formula & case & functional & remark & result \\
\hline
α-cristobalite SiO$_{2}$(101) with 4.9 F atoms per nm² & ligand transfer F* + NbCl5 → Cl* + NbFCl4, which hands Cl to a top Si atom (originally bonded to 3 O and 1 F), surface area of 1.63 nm² per cell & transition-state theory on ωB97M-V//r2SCAN+rVV10 with a CCSD(T) cluster correction & r2SCAN+rVV10 missed its lab check on barriers; a higher saddle may lie on the way & log10(rate/s⁻¹) per free site, from the gas at 1 Torr and 150 °C -9.3; log10(rate/s⁻¹) per free site, from the gas at 1 Torr and 250 °C -7.6; log10(rate/s⁻¹) per free site, from the gas at 1 Torr and 350 °C -6.4; log10 of the rate constant (s⁻¹) from the adsorbed state at 150 °C -1.6; log10 of the rate constant (s⁻¹) from the adsorbed state at 250 °C 1.0; log10 of the rate constant (s⁻¹) from the adsorbed state at 350 °C 2.7 \\
H-terminated Si(111) & reaction AsH3(g) + H* → AsH2* + H2(g) (exchange with a surface group; the two bonds swap partners) at a surface Si atom, in-plane supercell area of 1.15 nm² & transition-state theory on rev-vdW-DF2//r2SCAN+rVV10 & not checked against measurements & log10(r/s⁻¹) per free site from the gas at 1 Torr and 400 °C -9.3; log10(r/s⁻¹) per free site from the gas at 1 Torr and 600 °C -6.3; log10(r/s⁻¹) per free site from the gas at 1 Torr and 800 °C -4.4; log10(r/s⁻¹) per free site from the gas at 1 Torr and 1000 °C -3.1 \\
H-covered Si(001)-2×1, with one Ge atom just under the site & reaction Si3H8(g) + H* → SiH3* + Si2H6(g) (exchange with a surface group; the molecule's Si atom gives one of its own H atoms to the leaving group, and takes the surface's) at a surface Si atom, 2.36 nm² cell & transition-state theory on rev-vdW-DF2//r2SCAN+rVV10 & not checked against measurements; a higher saddle may lie on the way; a lower path may exist & log10(rate/s⁻¹) per free site from the gas at 1 Torr, 400 °C -9.0; log10(rate/s⁻¹) per free site from the gas at 1 Torr, 600 °C -6.6; log10(rate/s⁻¹) per free site from the gas at 1 Torr, 800 °C -5.1; log10(rate/s⁻¹) per free site from the gas at 1 Torr, 1000 °C -4.0; log10 of the rate constant in s⁻¹ from the adsorbed state at 400 °C -0.1; log10 of the rate constant in s⁻¹ from the adsorbed state at 600 °C 2.8 \\